When Mn_Zr in monoclinic ZrO2 (net spin 4 μB at charge +1 and 3 μB at charge 0) is calculated with hybrid DFT (HSE06) (remark: the spin is unsure; such energies were too low in their lab check), the vertical emission energy if radiative (electron capture at charge +1) is 3.46 eV. When a Ga atom (neighbours O at 1.78, 1.83 and 1.88 Å; H at 2.08 Å; nearest metal In at 2.72 Å; 2.08 Å from the defect) at an O vacancy holding one H (charge 0; as H on metal; the missing O was bonded to 2 In and 1 Ga; nearest metals In at 2.0 Å, In at 2.1 Å, Ga at 2.2 Å, Ga at 3.4 Å and In at 3.5 Å) in amorphous InGaZnO4 quenched at 270 K/ps is calculated with LAK on r2SCAN geometries (remark: a learned potential made the glass; the structure isn't a minimum in HSE06; this form is never the stable one in HSE06), the net s spin on the atom (in its PAW sphere) is 0.025 electrons, the net p spin on the atom (in its PAW sphere) is 0.045 electrons and the net d spin on the atom (in its PAW sphere) is 0.016 electrons. We ran DFT (r2SCAN) on the P_N-Mn_Ga complex in hexagonal GaN (charge +1, Cs but nearly C3v symmetry, local vibrational mode: the highest of 3, mainly a stretch of Mn-P, in a phonon gap) and found that its share of the mode's kinetic energy (on the defect's P) is 0.71, its share of the mode's kinetic energy (on a Mn 2.18 Å from the defect's P) is 0.20, its share of the mode's kinetic energy (on a Ga 2.24 Å from the defect's P) is 0.02 and its angle of the motion from the c axis (for the defect's P) is 4 degrees. We ran ωB97X-D3(BJ) on the transition state of the gas-phase protolysis MoH2Cp2 + HN(CH3)2 → MoH(N(CH3)2)Cp2 + H2 (singlet path) and found that its magnitude of the imaginary frequency is 533 cm-1, its Mo-H distance (additional bond between the two reactants) is 2.44 Å, its Mo-H Mayer bond order (additional bond between the two reactants) is 0.12 and its total Hirshfeld charge on the first reactant's atoms is -0.07 e. We ran HISS on an O vacancy with added F near the interface of SiO2 on the polar faces of 4H-SiC (5.0 Å into the amorphous SiO2 from interface 1, the Si face, (0001), of 4H-SiC against SiO2) (remark: one site in one model; not checked against measurements) and found that its passivation reaction energy (negative if exothermic) exchanging atoms with F2 molecules (Fermi level at mid-gap of 4H-SiC) is -5.01 eV and its passivation reaction energy (negative if exothermic) from HF, releasing 1/2 H2 (Fermi level at mid-gap of 4H-SiC) is -1.97 eV. When the reaction Ru(C2H5)Cp(CO)2* + O* → Ru(C2H5)(CO)2* + cyclo[CH(O)CHCHCHCH]* on Ru(10-15) precovered with 5.9 O per nm² (1.69 nm² cell) is calculated with RPBE//rev-vdW-DF2 (remark: the layer rearranges into a higher form than its reference, and a lower one may exist; the barrier may be far too high, as the path may not begin at the reactant's lowest pose; the search may have missed a lower arrangement of the layer; a lower path, on which other bonds change too, may exist; the barrier may be too low, as DFT didn't follow the whole path; a lower path may have been missed; DFT didn't follow the whole path), the activation barrier from the separately adsorbed reactants is 2.11 eV. We ran r2SCAN ΔSCF on r2SCAN+rVV10 geometries on a surface Al atom (bonded to 3 N, and to C of the adsorbate; 1.8 Å below the adsorbate-free surface's top heavy atom) beside reacted InMe3 (split into C2H6In (on Al and F) and CH3 (on Al)) on AlN(0001), with three F for every four top Al atoms (coverage 1.00 per nm²) (remark: its lab check passed, but had no case like this; the slab has an unscreened polarization field; the slab's own field lowers the top's lines by roughly 0.55 eV against the substrate's; other products may be lower) and found that its core-level Al 2p3/2 binding-energy shift (relative to the substrate's own line) is 0.36 eV and its initial-state part of the Al 2p3/2 shift (relative to the substrate's own line) is 0.34 eV. We ran DFT (r2SCAN) on P at the coincidence interface of Mo(110) with Ti(0001) (most stable interstitial site, one solute atom per 1.05 nm², matched at 15:14 surface cells, rotated by 0.4°, Ti strained by 1.4% and -0.6%) (remark: not checked against measurements; an idealized interface, with no sites tried inside the Ti; the partner has distorted) and found that its segregation energy from a substitutional site in bulk Mo (negative if bound) is -2.78 eV. We ran r2SCAN+rVV10 on a gain peak (mostly the C-H stretch of CH3 bonded to C) in the infrared difference spectrum (after less before, reacting groups only, field normal to the surface, 20 cm-1 line width) of the step O-H* + GaEt3 → O-GaEt2* + C2H6 on hydroxylated (-111) face of monoclinic-phase HfO2 with singly coordinated OH at 2.3 nm⁻² and bridging OH at 2.3 nm⁻² (1.3 nm² cell) (remark: not checked against measurements; the product may have lower forms) and found that its infrared intensity gained (per cell, as that of one line of the same height) is 35 km/mol. We ran DFT (PBEsol) on amorphous solid Ta72Al18N10 (melt-quenched) (remark: a learned potential made the glass) and found that its shortest distance from N to the nearest N is 2.91 Å, its shortest distance from N to the nearest Al is 1.95 Å, its shortest distance from N to the nearest Ta is 1.99 Å, its shortest distance from Al to the nearest Al is 2.50 Å, its shortest distance from Al to the nearest Ta is 2.51 Å and its shortest distance from Ta to the nearest Ta is 2.52 Å. When the surface reaction HCHO(ads) → HCO(ads) + H(ads) on Rh(111) precovered with 1.9 ethylcyclopentadienyl groups per nm² (1.57 nm² cell) is calculated with rev-vdW-DF2, the C-H distance in the transition state (breaking bond) is 1.44 Å, the magnitude of the transition state's imaginary frequency (rigid slab) is 511 cm-1, the net Bader charge on the adsorbate in the transition state is -0.49 e and the zero-point correction to the forward barrier is -0.12 eV. We ran HSE06 on r2SCAN geometries on an O atom (bonded to 2 In and 1 Ga; to 3 In and 1 Ga without the defect; 3.68 Å from the defect) at an O vacancy holding two H (charge +2; as one H on metal and a hydroxyl; the missing O was bonded to 2 In and 1 Ga; nearest metals Ga at 1.9 Å, In at 2.2 Å, In at 2.2 Å, In at 3.4 Å and In at 3.7 Å) in a-In-Ga-O (cation ratio In:Ga = 2:1) (remark: such values missed their lab check; a learned potential made the glass) and found that its quadrupole coupling C_Q of ¹⁷O is 4.53 MHz. We ran HSE06+D3(BJ)//r2SCAN+rVV10 on an adsorbed zinc cluster of 2 atoms on clean MgO(100) (lowest form found, unreacted with the surface) (remark: the same calculation in r2SCAN+rVV10 missed its lab check) and found that its binding energy per atom against isolated adatoms (positive if bound) is 0.04 eV, its energy to detach one atom as an isolated adatom is 0.07 eV and its binding energy per atom against free atoms (positive if bound) is 0.35 eV. We ran r2SCAN on r2SCAN+rVV10 geometries on one H2 molecule in amorphous-phase As2Se3 (at one cell's lowest site, centred 3.15 Å from the nearest atom of the undisturbed glass, closest contact H to As 3.14 Å) (remark: not checked against measurements; a learned potential made the glass) and found that its solution energy (from the free gas, negative if bound) is -0.02 eV. When the etch step *TaOCl + *Cl → TaOCl2(g) (the Ta is an adatom, and takes Cl from the terrace) on Ta(110) with 0.8×10¹⁴ cm⁻² Cl adsorbed on the terrace (1.23 nm² cell) is calculated with r2SCAN+rVV10, the Bader charge of the reacting Cl atom at the transition state is -0.71 e. We ran rev-vdW-DF2 on Hf(CH3O)(MeCp)2(CH3)(NH) adsorbed on Hf/N-terminated HfN(100) (remark: some starts fell apart, so it may be short-lived) and found that its Hf-O bond length within the adsorbate is 2.22 Å, its C-O bond length within the adsorbate is 1.43 Å and its Hf-N bond length within the adsorbate is 2.00 Å. We ran r2SCAN ΔSCF on r2SCAN+rVV10 geometries on a surface N atom (bonded to 2 H, and to O of the adsorbate; donating an H bond to N; 0.3 Å above the adsorbate-free surface's top heavy atom) beside reacted O2 (split into O (on Si) and H2NO (with NH2 from the slab, with no bond to the surface)) on NH2/NH-terminated β-Si3N4(10-10) with 4.5 NH2 nm⁻² and 4.5 NH nm⁻² (coverage 0.76 per nm²) (remark: its lab check passed, but had no case like this; other products may be lower) and found that its initial-state part of the N 1s shift (relative to the substrate's own line) is 4.43 eV. When the reaction MoH2(EtCp)2* → MoH(EtCp)2* + H* on Mo(110) precovered with 1.7 (EtCp) per nm² (1.75 nm² cell) is calculated with rev-vdW-DF2 (remark: this method missed its lab check on clean surfaces' barriers; an adsorbate's ring lies on the surface, and has nearly left its metal), the activation barrier from the adsorbed reactant is 0.18 eV. We ran DFT (r2SCAN) on a Ga atom (neighbours O at 1.86, 1.94, 1.98 and 2.03 Å; H at 1.86 Å; nearest metal Zn at 2.88 Å; 1.86 Å from the defect) with the most spin in its sphere at an O vacancy holding two H (charge +1; as H2; the missing O was bonded to 2 Ga and 2 Zn; nearest metals Ga at 2.2 Å, Ga at 2.3 Å, Zn at 2.3 Å, Zn at 2.4 Å and Zn at 3.4 Å) in a-Ga-Zn-O (cation ratio Ga:Zn = 2:1) (remark: not checked against measurements; a learned potential made the glass; this method's Ga and In couplings were 30 to 70% too small in two measured radicals; the isotropic part lacks core polarization; this form is never the stable one in HSE06) and found that its isotropic ⁶⁹Ga hyperfine coupling is 1280 MHz, its principal ⁶⁹Ga hyperfine value (smallest in size) is 1235 MHz, its principal ⁶⁹Ga hyperfine value (middle in size) is 1239 MHz and its principal ⁶⁹Ga hyperfine value (largest in size) is 1367 MHz. We ran DFT (PBEsol) on the solute Pt on the (100) surface of Cu (Fm-3m) (unreconstructed, with the step along [011], on the vicinal (9 -1 1) surface with terraces 11.4 Å wide, one Pt per 7.6 Å of step, with Pt attached to the step as an adatom) and found that its height above the unrelaxed step edge is -0.08 Å, its offset from the unrelaxed step edge towards the lower terrace is 2.46 Å and its shortest Pt-Cu distance is 2.46 Å. We ran HSE06 (partly with r2SCAN force constants) + T-matrix and Boltzmann transport on Ca_C in 3C-SiC (charge +2, Ca relaxed off the site, no free-carrier scattering, 1e20 defects/cm³) (remark: the same calculation in r2SCAN missed its lab check on dopants that give free carriers; may not be converged in the phonon mesh; from a small supercell, whose images affect the defect strongly) and found that its lattice thermal conductivity at 300 K (with only the defect's mass change) is 357 W/(m K). We ran ωB97M-V/SMD//B3LYP-D4 with no outer waters on the aqueous speciation reaction [MoO(OH)3(H2O)] + C2H8O7P2 = [MoO(C2H6O7P2)(OH)(H2O)2] + H2O (ligand, in any protonation state: 1-hydroxyethane-1,1-diphosphonate) (remark: not checked against measurements, and ωB97M-V/SMD's mean absolute error on binding constants is 9.3 log units) and found that its log10 of the equilibrium constant at 25 °C is 9.6 and its standard Gibbs energy of reaction at 25 °C is -54.5 kJ/mol. We ran rev-vdW-DF2//r2SCAN+rVV10 on the reaction In* + N2H4(g) → In(N2H4)* at a top In atom (originally bonded to 6 F) on (01-12) InF3 surface (1.17 nm² cell) (remark: not checked against measurements) and found that its reaction energy of the ligand's uptake is -1.49 eV. When the reactant complex of the gas-phase abstraction Ir(acac)(CO)2 + O → Ir(CH3C(O)CHC(CH2)O)(CO)2 + OH (triplet; acac: acetylacetonate) is calculated with ωB97X-D3(BJ), the C-H distance (bond that the reaction breaks) is 1.10 Å, the C-H Mayer bond order (bond that the reaction breaks) is 0.95, the O-H distance (bond that the reaction forms) is 4.37 Å and the O-H Mayer bond order (bond that the reaction forms) is 0.00. When the S_Si-Au_Si complex in diamond cubic Si (charge +1, spin 1, about C3v symmetry, nucleus: Au with 3 Si at 2.40 Å and 1 S at 2.71 Å, part of the defect and with the most spin) is calculated with hybrid DFT (HSE06) (remark: the ground state is unsure), the net spin on the atom (in its Voronoi cell) is 0.383 electrons, the net s spin on the atom (in its PAW sphere) is -0.010 electrons, the net p spin on the atom (in its PAW sphere) is 0.178 electrons and the net d spin on the atom (in its PAW sphere) is 0.077 electrons. We ran a collision-limit estimate on ωB97M-V//PBE0-D3(BJ) on the gas-phase reaction [InMe2F]2 → 2 InMe2F (remark: not checked against measurements) and found that its log10 of an upper bound on the high-pressure rate constant in s⁻¹ (200 °C) is -2.4 and its log10 of an upper bound on the high-pressure rate constant in s⁻¹ (300 °C) is 1.3. When an O atom (bonded to 2 Ga and 1 Zn; 3.17 Å from the defect) (the lower in shift of 2 such) at an O vacancy (charge +2; the missing O was bonded to 2 Ga and 1 Zn; nearest metals Ga at 1.9 Å, Zn at 2.0 Å, Ga at 2.7 Å, Ga at 3.3 Å and Zn at 3.4 Å) in a-Ga-Zn-O (cation ratio Ga:Zn = 1:1) is calculated with DFT (r2SCAN) (remark: not checked against measurements; a learned potential made the glass; without the cell's charged background, about 0.2 eV higher per unit of positive charge; with the core hole its sign may differ), the initial-state O 1s binding-energy shift (relative to its element's mean in the defect-free film) is 0.28 eV and the initial-state O 1s binding-energy shift (relative to the same atom without the defect) is 0.09 eV. When the second transition state in the aqueous cleavage of the B-O bond of B(OH)2-OSi(OH)3 (a cluster model of borosilicate glass) by HF2⁻ (no further explicit waters, etchant at 1 mol/L, associative path; at this point: B-O breaks and H transfer) is calculated with ωB97M-V/SMD//B3LYP-D4, the B-O Wiberg bond order (bond to the leaving group) is 0.18, the intrinsic atomic orbital charge on the central B is 1.02 e and the intrinsic atomic orbital charge on the leaving O is -0.96 e. We ran r2SCAN ΔSCF on HSE06 geometries on an O atom (bonded to 4 Hf at 2.13 to 2.25 Å; 3.0 Å from the defect's centre; 2.7 Å into the monoclinic HfO2 from the interface) at an O vacancy (charge 0; 3.5 Å into the monoclinic HfO2 from the interface) in a stack of (001)-oriented monoclinic HfO2 on amorphous SiO2 (remark: atoms' shifts narrowly missed their lab check; one small model of the interface) and found that its core-level O 1s binding-energy shift (relative to the same atom without the defect) is -0.07 eV. We ran rev-vdW-DF2 on the band of the antisymmetric C-H stretch of CH3 bonded to N (the higher in wavenumber of 2 such; 2 modes per cell) at the reacting site before the step O-Hf(C5H5)(NMe2)(OH)* + H2O → O-Hf(C5H5)(OH)2* + HNMe2 (earlier: HfCp(NMe2)3 binds at O-H and loses NMe2 as HNMe2, then H2O replaces the grafted group's NMe2 with OH, releasing HNMe2) on α-cristobalite SiO2(101) slab bearing 4.9 single silanols (≡Si-OH) per square nanometer of surface (1.6 nm² cell) and found that its mean length of the stretching bonds is 1.101 Å. We ran HSE06 on r2SCAN+rVV10 geometries on Hf0.5Zr0.5O2 in the antipolar Pbca structure, dual-substituted on the cation sublattice with 6.25% Y and 6.25% Ta (clamped to the polar phase's (001) plane at 0% biaxial strain, in its own lowest orientation, one quasi-random Hf14Zr14Y2Ta2O64 cell) (remark: not checked against measurements) and found that its calculated band gap (counting any defect levels) is 5.3 eV. When a surface N atom (bonded to 5 Ta, and to Si of the adsorbate; 0.5 Å below the adsorbate-free surface's top heavy atom) beside intact adsorbed trisilylamine on clean c-TaN(100) with a distorted structure (coverage 0.65 per nm²) is calculated with r2SCAN ΔSCF on r2SCAN+rVV10 geometries (remark: its lab check passed, but had no case like this; the thin slab distorts; the surface is metastable, as it has a lower form; the slab is probably too thin, so it may be 0.4 eV off; at best metastable, as a reacted form is lower; a bond of the surface opens), the core-level N 1s binding energy (from the Fermi level, calibrated to one measured line) is 397.98 eV, the core-level N 1s binding-energy shift (relative to the substrate's own line) is -0.44 eV, the initial-state part of the N 1s shift (relative to the substrate's own line) is -0.69 eV and the final-state (screening) part of the N 1s shift (relative to the substrate's own line) is 0.25 eV.